ScNi₆Ge₄ [P6̄m2, no. 187], Sn_Ge (9-fold site), on 1 of 12 sublattice sites by GGA-PBEsol => energy of substitution 1.2 eV
YSc₂Ir₃(110) slab [P4/mmm, no. 123], 6.8 Å thick film by DFT-LDA => computed energy band gap 0.0 eV
TmPd2Sn [Fm-3m] by PBEsol+U => N(E) within ~0.2 eV of E_F 2.210 states/eV per atom, ⟨v_F⟩ 1.463 10⁵ m/s, spin polarisation of the electronic states near the Fermi level -80.00 %, maximum spin magnetic moment on a single atom 1.523 Bohr magnetons
Ca₂Pd₂Bi(100) slab [P4/mbm, no. 127], 11.6 Å thick film by r²SCAN => work function 2.9 eV
HfS₂Br₂, Te_S (site 2 of 2) in a sheet, on 1 of 12 sublattice sites by LAK => ionization potential 6.2 eV
ScHfIr₂(110) slab [P4/mmm, no. 123], 6.6 Å thick film by HSE => computed energy band gap 0.0 eV
wurtzite-stannite Cu₂HgSiS₄, Fe_Hg, on 1 of 4 sublattice sites by r²SCAN => total spin moment per cell 4 Bohr magnetons, maximum spin magnetic moment on a single atom 3.344 Bohr magnetons
La₅P₄Sb [C2/m, no. 12], neutral V_La (next to 6 P), simulation box of 30 atoms by BLYP => N(E) within ~0.4 eV of E_F 0.551 states/eV per atom
Sc₃Pd₂ [R3̄, no. 148], Lu_Sc (10-fold site), on 1 of 18 sublattice sites by r²SCAN => energy of substitution 0.0 eV
TiAgAl₂ [P4mm, no. 99] by SG4 => N(E) within ~0.4 eV of E_F 0.524 states/eV per atom
FeCoZn(100) slab [I4mm, no. 107], 11.4 Å thick film by r²SCAN => nearest-neighbor distance averaged over all atoms 2.403 Å, film thickness (nucleus to nucleus) 10.40 Å, separation of the closest pair of atoms 2.297 Å
Li₄BaBi₂(101̄0) slab [R3̄m, no. 166], 4.2 Å thick film by GGA-PBEsol (remark: doubtful: the cells may differ in a second way, such as a distortion that only some of them made, so their differences needn't come from the stated change) => specific surface energy 0.6 J/m²
SnGe2Si5 [Pmm2], neutral Ge vacancy (site 1 of 2), 32-atom cell by DD-r2SCANH (remark: doubtful: the moment doesn't fit the electron count, so bands are partly filled on this k-mesh) => computed HOMO-LUMO gap 0.000 eV, total spin moment per cell 0.750 Bohr magnetons, maximum spin magnetic moment on a single atom 0.099 Bohr magnetons
SnHgS2 [P-3m1] by PET-OMAD-S (machine-learned potential) => E_f -0.3 eV per atom
Ti5Ge [Cmmm] by GGA-PBEsol => E_f -0.3 eV per atom
UIrGa₅ [P4/mmm, no. 123], Si_Ga (12-fold site), on 1 of 20 sublattice sites by PBEsol+SOC (remark: doubtful: it includes the strain energy of another functional's geometry) => energy of substitution 0.0 eV
CaNi₄Sn₂(101) slab [I4/mcm, no. 140], 10.9 Å thick film by DFT-LDA => N(E) within ~0.2 eV of E_F 0.720 states/eV per atom
Mg₄Zn₃CdS₈ [P1, no. 1] by vdW-DF-C09 => computed energy band gap 2.5 eV
Rb₂NaLaF₆(100) slab [I4/m, no. 87], 6.3 Å thick film by PET-MAD-S 1.6 (machine-learned potential) => specific surface energy 0.4 J/m²
InTe, neutral In vacancy in a sheet, 36-atom cell by DFT-LDA (remark: doubtful) => total spin moment per cell 0.002 Bohr magnetons, maximum spin magnetic moment on a single atom 0.000 Bohr magnetons
TiTa₂Se₄(110) slab [C2/m, no. 12], 13.1 Å thick film by PBEsol+DMFT => highest long-lived on-site d-electron moment in the paramagnetic (PM) phase 1.226 Bohr magnetons, largest equal-time local magnetic moment of any d shell 1.871 Bohr magnetons, ratio of the quasiparticle effective mass to the band mass 2.017
MgPt3 [Pm-3m], (111) surface, 9.0 Å film by r²SCAN => nearest-neighbor distance averaged over all atoms 2.741 Å, film thickness (nucleus to nucleus) 7.066 Å, separation of the closest pair of atoms 2.727 Å
Sr8PtBi5 [I-4], neutral Sr interstitial, 28-atom cell by HSE => N(E) within ~0.4 eV of E_F 0.022 states/eV per atom
Ca₂Au₄SO₇ [P1, no. 1], small pair separation by HSE => computed largest energy gap near the Fermi level 2.497 eV, computed HOMO-LUMO gap 2.497 eV, defect pairing energy (negative when pairing is favourable) -0.488 eV